DFT results

Q: What does DD-r2SCAN give for the boron–copper complex (B_Si–Cu_i) in diamond cubic elemental silicon (Fd-3m) (ground-state structure at each charge state q)?
A: The relaxation volume in charge state 0 is -10.7 Å³, the rate of change of formation energy with (001) in-plane biaxial tensile strain at charge 0 is 83 meV/%, the rate of change of the formation energy with uniaxial-stress tensile strain along [110], q = 0, lowest value over orientations is 34 meV/% and the dE_f/dε for uniaxial stress ∥ [110] (ε > 0 in tension, q = 0, max. over orientations) is 44 meV/%.

Q: What does ωB97M-V//r2SCAN+rVV10 give for the reaction O-H* + SiMe3Cl + H2O → O-SiMe3* + HCl + H2O (first ligand exchange) on low-cristobalite SiO2(101) with 4.9 single silanol groups per square nanometre (slab model with a 1.63 nm² lateral cell) (remark: not checked against measurements)?
A: The co-adsorption energy of the two molecules in the initial state, with negative values meaning binding is -1.26 eV, the E_rxn (separated products vs. separated reactants) is -0.28 eV, the energy change from the separated reactants to the separated products, at the energetically preferred site found is -0.36 eV, the ΔE_rxn from the separated reactants to the adsorbed products, prior to desorption is -1.08 eV and the overall ΔE for desorbing the two volatile by-products is 0.80 eV.

Task: estimate the HSE06 at r2SCAN's lattice result for the zirconium–nitrogen complex (Zr_Hf–N_i) in baddeleyite-type hafnium(IV) oxide (charge state +1, C1 symmetry).
Answer: ⟨d(N–O)⟩ over 2 O neighbors of the defect N 1.452 Å

Task: estimate the harmonic transition-state theory on optB88-vdW//rev-vdW-DF2 result for splitting of chemisorbed CH3C(CH)CH into adsorbed CH3C(C)CH and a hydrogen adatom on Si-terminated Mo3Si(110) (remark: the same calculation in rev-vdW-DF2 missed its lab check on barriers).
Answer: log10 of the forward rate constant in s⁻¹ at 200 °C 5.2, log10 of the forward rate constant in s⁻¹ at 300 °C 6.5, log10 of the forward rate constant in s⁻¹ at 400 °C 7.4 and 300 °C reverse rate constant per site at unit coverages, log10(k/s⁻¹) 9.8

Task: estimate the r2SCAN+rVV10 result for the reaction [C3H8N]* + Hf(NMe2)4 → NMe2* + [C3H8N]Hf(NMe2)3* (Hf(NMe2)4 = tetrakis(dimethylamido)hafnium) at a full inhibitor layer of trimethylamine (bound by NMe3 → C3H8N* + ½ H2; 3.4 per nm²), less one molecule per cell, on bare W(110) surface (1.48 nm² of surface per supercell) (remark: not checked against measurements).
Answer: energy change of reaction from isolated reactants to adsorbed products 0.15 eV

Task: estimate the transition-state theory on rev-vdW-DF2//r2SCAN+rVV10 result for the reaction O-H* + HfCl4 → O-HfCl3* + HCl at a full inhibitor layer of aniline (bound by aniline + OH* → C6H6N* + H2O; 4.3 per nm²), less one molecule per cell, on amorphous InGaZnO4 with 6.9 OH/nm² (at a gas pressure of 10 Pa, in a 1.16 nm² simulation cell) (remark: not checked against measurements; from a constrained structure, not a true saddle; one patch of a glass that a learned potential made; the slab has a lower form; with estimated vibrations).
Answer: Arrhenius parameter E_a for the rate constant from the adsorbed state at 250 °C 0.90 eV, log10 of the rate constant from the adsorbed state in s⁻¹ at 250 °C 4.4 and log10 of the reactive sticking probability at 250 °C -4.6

Q: What does ωB97X-D3(BJ) give for the gas-phase oxidative addition Pt(acac)2 + H2O → PtH(acac)2(OH) (acac: acetylacetonate)?
A: The Hirshfeld charge q_Pt in reactant 1 is 0.34 e, the d(O–H) of the reacting bond in the second reactant is 0.96 Å, the MBO of the reacting O–H bond in reactant 2 is 1.00 and the O Hirshfeld charge (reactant 2) is -0.33 e.

Q: What does r²SCAN give for a Si dangling bond (backed by two Si and one Ge, a centre of the Pb family) near the interface of SiO2 on biaxially strained Si0.75Ge0.25(001) (in-plane lattice constant of Si) (0.9 Å into the Si0.75Ge0.25 from interface 1, total charge 0, reaction: Si-H → bare Si + H on a nearby anion) (remark: one path at one site in one model; only H's modes are counted; the same calculation in HSE06 missed its lab check)?
A: The zero-point energy contribution to the forward reaction barrier for hydrogen (¹H) is -0.070 eV, the change in forward barrier height due to zero-point energy, deuterated is -0.049 eV, the zero-point contribution to the barrier of the back reaction with hydrogen is -0.137 eV, the zero-point energy correction to the reverse barrier for deuterium is -0.097 eV, the ZPE(final state) − ZPE(initial state), H isotope is 0.067 eV and the reaction ZPE change, products minus reactants, with D is 0.048 eV.